Calculated properties

- cubic perovskite RbZnF3 (Pm-3m): DFT (r2SCAN) me* 0.44 m₀
- WMo3S8 (Pmm2): DFT-LDA (remark: doubtful) me* 0.70 m₀
- cubic cadmium(II) fluoride, -1.5% uniaxial deformation along [110]: vdW-DF-C09 me* 0.36 m₀ [measured: unstrained CdF2 (Fm-3m): electron mass 0.4 m_e]
- CaPbTi2O6 (Imm2): DFT (PBE) me* 1.10 m₀